Simulation summary

| formula | system | method | remark | minimum segregation energy over all sites, relative to a substitutional site in bulk NiAl (negative if bound) [eV] |
|---|---|---|---|---|
| P substituting for Ni at the Σ5 (310)[001] symmetric tilt grain boundary in NiAl with the CsCl structure | solute coverage of one atom per 0.78 nm² | RPBE | not checked against measurements; the solute relaxes over 1 Å off that site | -1.79 |